DFT results

[RPBE//rev-vdW-DF2] SiH2Cl2 adsorbate on Mo(111) (remark: the same calculation in rev-vdW-DF2 missed its lab check on binding energies; some starts fell apart, so it may be short-lived): harmonic Gibbs free energy of adsorption at 10 Pa and 200 °C = 0.04 eV, harmonic Gibbs free energy of adsorption at 10 Pa and 300 °C = 0.30 eV, harmonic Gibbs free energy of adsorption at 10 Pa and 400 °C = 0.54 eV
[rev-vdW-DF2] cyclo[C(CH3)CH2CH2CH2CH] adsorbed on Ir(211) (remark: this method missed its lab check on binding energies): harmonic Gibbs free energy of adsorption at 10 Pa and 200 °C = -0.90 eV, harmonic Gibbs free energy of adsorption at 10 Pa and 300 °C = -0.62 eV, harmonic Gibbs free energy of adsorption at 10 Pa and 400 °C = -0.34 eV